At the MGGAC level, GeIBr$_2$ (C2/m) (at 2 GPa) shows a m$_e$* of 0.85 mₑ. According to HSE06+D3(BJ), Sr2NiO2Br2 (I4/mmm) (spins alternating (110) planes) (remark: doubtful: the run may have ended in a false, metastable or unconverged electronic or spin state) has a net magnetization of 0.00 μB/atom. At the DFT-PBEsol level, iron aluminum nitride (Fe$_3$AlN$_4$) (R3m) (+1.2% biaxial strain in the (0001) plane) shows a (0001) out-of-plane strain of -1.275 %. According to DFT (r2SCAN), strontium zirconium lead oxide (Sr$_2$ZrPbO$_6$) (C2/m) has a m$_e$* of 0.39 mₑ. At the vdW-DF3-opt2 level, RuI3 (P63/mcm) (+1.5% shear strain between [0001] and [1-100]) shows a DOS within ~0.2 eV of E$_F$ of 0.980 states/eV per atom. At the DFT (r2SCAN) level, intermetallic Ba$_2$PtAl (R3m) shows a volume of 38.6 Å3/atom. According to DFT-PBEsol, Fe2NiSi (P4/mmm) has a lowest optical-branch frequency at the BZ center (negative for an imaginary mode) of 171.4 cm⁻¹. At the rev-vdW-DF2 level, VPt$_3$Se$_6$Te$_2$ (P3m1) shows a net magnetization of 0.13 μB/atom. At the DD-RSH-CAM level, CaAg2SnSe4 (I-42m) (on the lattice of CaAg2SnS4) shows a calculated E$_g$ of 2.06 eV. According to SevenNet-l3i5 (machine-learned potential), intermetallic Hf$_3$TiFe$_4$ (P4/mmm) has a lowest optical-branch frequency at the BZ center (negative for an imaginary mode) of 48.47 cm⁻¹. According to hybrid DFT (HSE06), Ga3B3As4P2 (P3m1) has a calculated E$_g$ of 0.85 eV. At the r2SCAN+rVV10 level, intermetallic CoAgCu$_2$ (Pmm2) shows a DOS within ~0.2 eV of E$_F$ of 0.423 states/eV per atom, a DOS spin polarization near E$_F$ of -39.70 % and a maximum local spin moment of 2.041 μ_B. According to PET-OMat-S (machine-learned potential), MnFe4Ni15 (P4/mmm) has a volume of 11.1 Å3/atom. At the DFT-PBEsol level, PuTl3 (Pm-3m) shows a unit cell dimension a of 4.685 Å, a ρ of 13.84 g cm⁻³, an average nearest-neighbor distance ⟨d$_{NN}$⟩ of 3.313 Å, a shortest Tl–neighbor distance in the first coordination shell of 3.313 Å and a maximum distance from Tl to its first-shell neighbors of 3.313 Å. In the lab, PuTl3 (disordered Mg type, P63/mmc) shows a density of 12.4 g/cm³ (from X-ray cell). According to rMGGAC, BeAg2SnTe3S (P1) has a median energy of optical transitions of 4.715 eV. At the LDA+U level, MgZnO2 (P3m1) (-1.5% uniaxial strain along [11-20]) shows a volume of 11.0 Å3/atom. According to DFT (LDA), Pb3WO6 (Fm-3m) (at 1.5 GPa) has a volume of 15.1 Å3/atom. At the MACE-MPA-0 (machine-learned potential) level, magnesium aluminum tantalum oxide (Mg$_2$AlTaO$_6$) (R3) shows a lowest optical-branch frequency at the BZ center (negative for an imaginary mode) of 190.8 cm⁻¹. At the DFT-PBEsol level, InHOSe (P21/m) shows a m$_e$* of 0.16 mₑ. According to DFT (r2SCAN), intermetallic Fe$_5$Al$_2$ (R$\bar{3}$m) has a DOS within ~0.2 eV of E$_F$ of 0.625 states/eV per atom, a DOS spin polarization near E$_F$ of -45.18 % and a maximum local spin moment of 2.561 μ_B. At the r2SCAN+D3(BJ) level, sulphur (P4$_2$/mnm) shows a DOS within ~0.2 eV of E$_F$ of 0.679 states/eV per atom and an avg. Fermi velocity v$_F$ of 4.337 10⁵ m/s. According to DFT (r2SCAN), potassium sodium silver oxide (KNa$_2$Ag$_3$O$_6$) (C2/m) has a volume of 13.9 Å3/atom. According to hybrid DFT (HSE06), CrCo4Ga3 (P4/mmm) (remark: doubtful) has a volume of 12.6 Å3/atom. At the optPBE-vdW level, beryllium mercury telluride (BeHg$_4$Te$_5$) (I$\bar{4}$) (+1.6% biaxial strain in the (001) plane) shows a strain energy per atom of 1.883 meV/atom and an average in-plane stress (tensile positive) of 0.560 GPa.